* SrGeSb2O8 (C2/m): DFT-HSE06 elastic Debye temperature 356.5 K
* BaAs2 (P21/m): DFT-PBEsol elastic Debye temperature 195.6 K
* Ba2SrIn (P4mm): DFT-PBEsol elastic Debye temperature 136.0 K
* Sr4AgAs (P2/m): rVV10 elastic Debye temperature 135.0 K
* Y2Zr4Pt5Rh (I4/mmm): PET-MAD-S 1.6 (machine-learned potential) elastic Debye temperature 187.8 K
* PtPdGeSi (Pmn21): DFT-PBEsol elastic Debye temperature 324.4 K
* CuPtAg4 (C2/m): DFT-PBEsol elastic Debye temperature 240.5 K
* Ga5AsSb4 (Imm2): PET-OMAD-S+D3(BJ) (machine-learned potential) elastic Debye temperature 251.5 K
* BaS3 (Cmcm): DFT-r2SCAN elastic Debye temperature 183.9 K
* CaMg2AsBi (P3m1): DFT-PBEsol elastic Debye temperature 275.3 K
* K3AlGa2O6 (C2/m): DFT-PBEsol elastic Debye temperature 567.9 K
* InAl3P2Bi2 (Cmm2): DFT-PBEsol elastic Debye temperature 252.2 K
* Fr2KAsH2F4 (I4/mmm): DFT-HSE06 elastic Debye temperature 202.5 K
* Cs2SnCl4I2 (I4/mmm): DFT-PBEsol elastic Debye temperature 115.4 K
* CsKNa2Te2 (P4mm): DFT-PBEsol elastic Debye temperature 148.9 K
* Li4HfS4 (I-42m): DFT-PBEsol elastic Debye temperature 258.1 K